DFT results

We ran r²SCANh on B2AsP (space group P-4m2) (remark: doubtful: it includes the strain energy of another functional's geometry) and found that its energy relative to the composition-weighted average of BP and BAs in their F-43m forms is 15.62 meV atom⁻¹.